| formula | space group | method | result |
|---|---|---|---|
| Rb2CrCl5·H2O | Pnma, No. 62 | r2SCAN+U | stiffness coefficient c44 11.5 GPa; stiffness coefficient c55 8.7 GPa; stiffness coefficient c66 11.1 GPa |
| ZnCrTi(PO4)3 | R3c, No. 161 | r2SCAN+U | stiffness coefficient c11 261 GPa; stiffness coefficient c12 120 GPa; stiffness coefficient c13 95.5 GPa; stiffness coefficient c33 219 GPa; stiffness coefficient c44 52.8 GPa; stiffness coefficient c14 -4.3 GPa |
| V5NiRu6 | Immm, No. 71 | r2SCAN | stiffness coefficient c44 120 GPa; stiffness coefficient c55 65.5 GPa; stiffness coefficient c66 118 GPa |
| TiVF6 | R-3, No. 148 | r2SCAN+U | stiffness coefficient c15 -4.9 GPa |